Computed values

Q: What does DFT-LDA give for NiAs-type niobium(II) sulfide ((101̄0) in-plane biaxial strain of +1.5%)?
A: The lowest optical phonon frequency at Γ (imaginary shown as negative) is 139.4 cm⁻¹.

Q: What does r2SCAN meta-GGA give for Pb₂Cs₂O₃ (R3̄m, No. 166)?
A: The lowest optical phonon frequency at Γ (imaginary shown as negative) is 17.19 cm⁻¹, the ε_∞ (isotropic average) is 4.370 and the directionally averaged long-wavelength refractive index is 2.090.

Q: What does PET-OMAD-S (machine-learned potential) give for HgAg₂GeS₄ (I4̄2m, No. 121) ((001) in-plane biaxial strain of -1%)?
A: The lowest optical phonon frequency at Γ (imaginary shown as negative) is 29.90 cm⁻¹.

Task: estimate the HSE06 hybrid DFT result for CuKO (I4/mmm, No. 139) ((001) in-plane biaxial strain of +1.5%).
Answer: lowest optical phonon frequency at Γ (imaginary shown as negative) 65.48 cm⁻¹

Q: What does HSE06 hybrid DFT give for MnHg₂MgTe₄ (P4̄m2, No. 115) (remark: not the ground state)?
A: The lowest optical phonon frequency at Γ (imaginary shown as negative) is 23.84 cm⁻¹.

Q: What does DFT (PBEsol) give for ordered Rb₀.₅Cs₀.₅Br (R3̄m, No. 166)?
A: The lowest optical phonon frequency at Γ (imaginary shown as negative) is 53.35 cm⁻¹, the ε_∞ (isotropic average) is 2.626, the directionally averaged long-wavelength refractive index is 1.621 and the signed birefringence (n_ε − n_ω) is 0.003.

Q: What does PET-OMat-S (machine-learned potential) give for PdNiCo₂Zr₈ (P422, No. 89)?
A: The lowest optical phonon frequency at Γ (imaginary shown as negative) is 79.50 cm⁻¹.

Task: estimate the BEEF-vdW result for CaScLi2Ga2 (P-3m1) (remark: doubtful: the pseudopotential, basis or grid may have caused an error).
Answer: lowest optical phonon frequency at Γ (imaginary shown as negative) 97.18 cm⁻¹